First-principles data

| crystal | symmetry | case | theory | remark | result |
|---|---|---|---|---|---|
| monoclinic HfO2 | P21/c | S on O's site next to interstitial O, in its lowest form at each charge | HSE06 hybrid DFT | not checked against measurements | lowest principal value of the elastic dipole (positive if it expands the crystal) (charge -2, Fermi level at the valence band top) 2.1 eV; middle principal value of the elastic dipole (positive if it expands the crystal) (charge -2, Fermi level at the valence band top) 14.3 eV; highest principal value of the elastic dipole (positive if it expands the crystal) (charge -2, Fermi level at the valence band top) 23.8 eV |
| MgAl2O4 spinel | Fd-3m, No. 227 | K_Mg, with the pure elements as reservoirs | HSE06 hybrid DFT | not checked against measurements | formation energy with Fermi level in mid gap 5.82 eV; most stable charge with Fermi level in mid gap -1 e; formation energy with Fermi level at valence band top (charge +3) 6.54 eV; formation energy with Fermi level at valence band top (charge +2) 6.57 eV; formation energy with Fermi level at valence band top (charge +1) 6.99 eV; formation energy with Fermi level at valence band top (charge 0) 7.96 eV |
| In2O3 with an amorphous structure | - | O atom (bonded to 3 In; to 4 In without the defect; 3.37 Å from the defect) at an O vacancy (charge 0; the missing O was bonded to 4 In; nearest metals In at 2.0 Å, In at 2.2 Å, In at 2.5 Å, In at 2.5 Å and In at 3.4 Å) | r2SCAN meta-GGA | not checked against measurements; a learned potential made the glass; it may ionize in a larger cell; with the core hole its sign may differ | initial-state O 1s binding-energy shift (relative to its element's mean in the defect-free film) 0.22 eV; initial-state O 1s binding-energy shift (relative to the same atom without the defect) 0.25 eV |
| nickel at the coincidence-lattice interface between Rh(111) and the N-terminated (000-1) face of wurtzite-structure AlN | - | one solute atom per 0.75 nm², matched at 4:3 surface cells, rotated by 30°, AlN strained by -0.1% and -0.1% | RPBE | not checked against measurements; an idealized interface, with no sites tried inside the AlN | segregation energy from a substitutional site in bulk Rh (negative if bound) (most stable site) -0.33 eV |